First-principles data

TaNb<sub>6</sub>C<sub>3</sub>N<sub>4</sub> (No. 8), B<sub>i</sub>[0] center, 42-atom supercell by DFT-HSE06 => D(E) averaged from about 0.4 eV below to about 0.4 eV above E<sub>F</sub> 0.294 states/eV per atom